| Crystal | Space group | Case | Method | Calculated bandgap [eV] | experiment |
|---|---|---|---|---|---|
| scandium lead bismuth oxide (ScPb2BiO6) | Fm-3m, No. 225 | in the ScPb2TaO6 lattice | HSEsol | 3.68 | - |
| Hf2Zr2CN2 | R3m, No. 160 | - | rSCAN | 0.00 | - |
| Sn3GeSi2N8 | Pm, No. 6 | under uniaxial strain of -0.75% in the [010] direction | DFT (PBE) | 1.05 | - |
| hafnium molybdenum sulfide (HfMoS4) | P-6m2, No. 187 | - | vdW-DF2 | 0.00 | - |
| Ni-Cu-Sn compound NiCu2Sn | Pmmn, No. 59 | - | DFT (PBE) | 0.00 | - |
| Mg2PBr | R3m | -1% biaxial strain in the (11-20) plane | GW (G0W0@PBE) | 1.30 | - |
| CdGa2S4 | Fd-3m | - | AM05 | 1.37 | CdGa2S4 (I-4): band gap = 3.44 eV (single crystal, photoelectric measurements) |
| InAlPSb | Pmm2 | - | HSE06@PBE | 0.86 | - |